{"compound": "orthorhombic ordered Sn0.25Ge0.75C", "space_group": "Amm2", "method": "DFT-PBEsol", "atomic volume [Å³ per atom]": 14}